DFT results

We ran PBE0-D3(BJ)//ωB97X-D3(BJ) on the product complex of the gas-phase ligand exchange ReCl5 + AlI3 → ReCl4I + AlClI2 (triplet) (remark: not checked against measurements; strong spin-orbit coupling is left out) and found that its enthalpy relative to the separated reactants at 298 K is -115.9 kJ/mol. We ran r2SCAN ΔSCF on HSE06 geometries on a C atom (bonded to 4 Si at 1.91 to 1.94 Å; 3.1 Å from the defect's centre; 0.5 Å into the 4H-SiC from the interface at the C face (000-1) of 4H-SiC) at a C dangling bond (backed by three Si) with N in place of the C (charge 0; 0.9 Å into the 4H-SiC from the interface at the C face (000-1) of 4H-SiC) in a stack of SiO2 on the polar planes of SiC (4H polytype) (remark: atoms' shifts narrowly missed their lab check; one small model of the interface) and found that its C 1s chemical shift relative to the same atom in the absence of the defect is 0.10 eV.